Computed values

Compound & Symmetry & System & Method & Remark & Isotropic hyperfine parameter a for zirconium-91 [MHz] \\
\hline
monoclinic zirconium dioxide & - & $\mathrm{Mg_{Zr}}$-$\mathrm{Cl_{O}}$ complex, charge -2, spin 1/2, on the O site with 3 Zr at a mean 2.09 Å, about C1 symmetry, nucleus: Zr with 6 O at 2.12 to 2.29 Å and 1 Cl at 2.48 Å, with the most spin & PBEsol on HSE06 geometries & hardly checked against measurements for such a metal; much of the isotropic part may be the PAW potential's error; the isotropic part is numerically unsure by about 3 MHz; the orbital term is left out, and may be large; the isotropic part lacks core polarization & 36.6 \\
HfZrO4 & Pc & Sc on Hf's site next to Ti on Hf's site, polar orthorhombic phase, Hf and Zr in alternate (001) planes, charge 0, spin 1/2, about C1 symmetry, nucleus: Zr with 7 O at 2.03 to 2.26 Å, 3.16 Å from the atom with the most spin & r2SCAN on HSE06 geometries & hardly checked against measurements for such a metal; a lower, rearranged state exists; the isotropic part is numerically unsure by about 3 MHz; the isotropic part lacks core polarization; in a test radical the isotropic part was over 25% off the all-electron value & 1.07 \\